DFT-r2SCAN predicts that Sn3GaRh (C2/m) has a DOS at the Fermi level of 0.34 per eV per atom.
DFT-r2SCAN gives Sn2Mg2Ba (P4/nmm) a DOS at the Fermi level of 0.17 per eV per atom.
DFT-r2SCAN gives V5Ge3 (I4/mcm) a DOS at the Fermi level of 0.34 per eV per atom.
DFT-r2SCAN predicts that Pd5AgGe2 (Immm) has a DOS at the Fermi level of 0.34 per eV per atom.
r2SCAN+rVV10 gives Y5GeBi4 (I4/m) a DOS at the Fermi level of 0.26 per eV per atom.
DFT-r2SCAN gives BiNi2Te (Pbcm) a DOS at the Fermi level of 0.57 per eV per atom.
DFT-r2SCAN gives Sc7Pt3 (P63mc) a DOS at the Fermi level of 1.22 per eV per atom.
DFT-r2SCAN gives Sc2Co2Sn (Cmmm) a DOS at the Fermi level of 0.42 per eV per atom.